DFT results

Compound & Symmetry & System & Theory & Long-wave refractive index by independent particles with spin-orbit coupling & Long-wave birefringence by independent particles with spin-orbit coupling \\
\hline
PbCO3 & R3m & gap: HSE06, wavelength: 589, thickness: 500 & PBE with spin-orbit coupling, by independent particles and with the shift to HSE06's gap, at long wavelengths & 2.06 & 0.279 \\
Li₁₁Ta₃O₉F₄ & Cm & gap: HSE06, wavelength: 589, thickness: 500 & r2SCAN with spin-orbit coupling, by independent particles and with the shift to HSE06's gap, at long wavelengths & 2.00 & 0.315 \\
InGa₂Se₃ & Cm & gap: HSE06, wavelength: 589, thickness: 500 & r2SCAN with spin-orbit coupling, by independent particles and with the shift to HSE06's gap, at long wavelengths & 2.71 & 0.005 \\
GeSe & Cmcm & gap: own, wavelength: 589, thickness: 500 & PBE with spin-orbit coupling, by independent particles and with the shift to r2SCAN+rVV10's gap, at long wavelengths & 5.44 & 2.389 \\
dolomite (CaMg(CO₃)₂) & - & gap: HSE06, wavelength: 589, thickness: 500 & r2SCAN with spin-orbit coupling, by independent particles and with the shift to HSE06's gap, at long wavelengths & 1.63 & 0.170 \\
Bi2AuGeSe5 & P2/m & gap: own, wavelength: 589, thickness: 500 & r2SCAN with spin-orbit coupling, by independent particles and with the shift to r2SCAN+rVV10's gap, at long wavelengths & 5.20 & 0.981 \\
ordered Rb₀.₅K₀.₅Br₃ & P2/m & gap: HSE06, wavelength: 589, thickness: 500 & r2SCAN with spin-orbit coupling, by independent particles and with the shift to HSE06's gap, at long wavelengths & 1.97 & 0.570 \\